{"formula": "In-Ga-Zn oxide (amorphous, 3:1:1 metal atomic ratio)", "case": "O atom (of a hydroxyl; neighbours Ga at 1.88 Å (which has 4 O), In at 2.36 Å (5 O); H at 0.993 Å; 0.99 Å from the defect) at an O vacancy holding two H (charge +2; as one H on metal and a hydroxyl; the missing O was bonded to 3 In and 1 Ga; nearest metals Ga at 1.7 Å, In at 2.3 Å, In at 2.6 Å, In at 2.9 Å and In at 3.3 Å)", "xc": "HSE06 ΔSCF on r2SCAN geometries", "remark": "a learned potential made the glass; without the cell's charged background, about 0.2 eV higher per unit of positive charge", "O 1s BE shift vs. mean O BE of the defect-free film [eV]": 1.45}